{"formula": "Gd₃CuSnS₇", "sg": "P6₃, no. 173", "case": "neutral point defect V_S (site 3 of 3), 24-atom cell", "xc": "PBEsol", "calculated maximum bandgap in the neighbourhood of the Fermi energy [eV]": 0.688, "calculated occupied-unoccupied gap [eV]": 0.330}
{"formula": "ordered MgIn₀.₅Ga₀.₅", "sg": "P4/mmm, no. 123", "case": "neutral point defect In_Mg, 32-atom cell, from the pure elements", "xc": "r2SCAN", "formation energy [eV]": 0.4}
{"formula": "ZnSnSb₂", "sg": "I4̄2d, no. 122", "xc": "r2SCAN", "ΔH_f [eV/atom]": -0.1}
{"formula": "Y₅SnSi₂", "sg": "I4/mcm, no. 140", "case": "neutral point defect V_Si, 32-atom cell, from the pure elements", "xc": "PBEsol", "remark": "doubtful: it relaxed to a cell whose proportions differ from the given one's by over 8%", "formation energy [eV]": 2.9}
{"formula": "Ni₅Al(101̄0) slab", "sg": "P6̄2m, no. 189", "case": "11.2 Å film", "xc": "HSE06", "electronic density of states near the Fermi level (within about 0.2 eV) [states/eV per atom]": 0.261, "spin polarization near E_F [%]": -14.16, "largest local spin magnetic moment μ_spin [μB]": 0.908}
{"formula": "ordered Ge₃.₅Si₁.₅C₂", "sg": "Cm, no. 8", "case": "neutral point defect V_C (site 3 of 4), 42-atom cell", "xc": "HISS", "electronic density of states near the Fermi level (within about 0.4 eV) [states/eV per atom]": 0.183}
{"formula": "Ni₆AlCu", "sg": "C2/m, no. 12", "xc": "HSE06", "electronic density of states near the Fermi level (within about 0.4 eV) [states/eV per atom]": 0.331, "spin polarization near E_F [%]": -31.86, "largest local spin magnetic moment μ_spin [μB]": 0.895}
{"formula": "MgScZr₂", "case": "thin (110)-oriented layer, about 9 Å thick, with Zn for the outermost Mg", "xc": "PBEsol", "WF [eV]": 3.4}